DFT results

| compound | case | theory | remark | result |
|---|---|---|---|---|
| diamond(111), with one H on each top C atom, after adsorbing 4.6 H per nm² | reaction H(g) → H(surface), 0.88 nm^2 surface supercell | RPBE//r²SCAN+rVV10 | r2SCAN+rVV10 missed its lab check on metals; a rebuilt layer, which a real surface needn't reach | coverage-averaged reaction energy, 0 → this coverage -1.37 eV |
| Br adsorbed on clean Rh(111), coverage 1.3 nm⁻² | reaction Br(g) → Br(surface), 0.75 nm^2 surface supercell | rev-vdW-DF2//r²SCAN+rVV10 | r2SCAN+rVV10 missed its lab check; its electronic state is in doubt; r2SCAN+rVV10's magnetism here may be an artefact | coverage-averaged reaction energy, 0 → this coverage -3.40 eV |
| Br-terminated Si(100)-(2×1), one Br per dimer atom, after substituting F for 6.8 Br per nm² | reaction Br(surface) + 1/2 F2(g) → F(surface) + 1/2 Br2(g), 1.18 nm^2 surface supercell | r²SCAN+rVV10 | this method missed its lab check on metals | coverage-averaged reaction energy, 0 → this coverage -2.41 eV |
| Ge(111), with one H on each top Ge atom, after adsorbing 0.8 O per nm² | reaction H2O(g) → O(surface) + H2(g), 1.25 nm² cell | HSE06//r²SCAN+rVV10 | r2SCAN+rVV10 missed its lab check on metals | coverage-averaged reaction energy, 0 → this coverage 0.17 eV |
| originally unterminated anatase TiO2(001) in which 5.5 oxygen atoms per nm² have each been exchanged for 2 chlorine | reaction O(surface) + Cl2(g) → 2 Cl(surface) + 1/2 O2(g), 1.28 nm^2 surface supercell | rev-vdW-DF2//r²SCAN+rVV10 | not checked against measurements; a rebuilt layer, which a real surface needn't reach; the starting surface has a lower form | coverage-averaged reaction energy, 0 → this coverage -0.35 eV |
| rearranged hydroxylated hexagonal La2O3(0001) surface with OH groups, after substitution of Cl for 2.5 OH per nm² | reaction OH(surface) + 1/2 Cl2(g) → Cl(surface) + 1/2 O2(g) + 1/2 H2(g), 1.20 nm^2 surface supercell | HSE06//r²SCAN+rVV10 | not checked against measurements; a rebuilt layer, which a real surface needn't reach | coverage-averaged reaction energy, 0 → this coverage 0.50 eV |
| initially bare (111)-oriented Cu2O after a surface uptake of 14.5 × 10¹⁴ HCl/cm² | reaction HCl(g) → HCl(surface, split or whole), 1.24 nm^2 surface supercell | HSE06//r²SCAN+rVV10 | not checked against measurements; a rebuilt layer, which a real surface needn't reach | coverage-averaged reaction energy, 0 → this coverage -1.19 eV; mean differential reaction energy over the coverage step from 9.7 per nm² to this coverage -0.79 eV |
| hydroxylated m-ZrO2(001) (7.5 bridging OH nm⁻²) after exchange of 3.7 OH nm⁻² for Cl | reaction OH(surface) + HCl(g) → Cl(surface) + H2O(g), 1.07 nm^2 surface supercell | RPBE//r²SCAN+rVV10 | not checked against measurements | coverage-averaged reaction energy, 0 → this coverage -0.06 eV; mean differential reaction energy over the coverage step from 1.9 per nm² to this coverage -0.17 eV |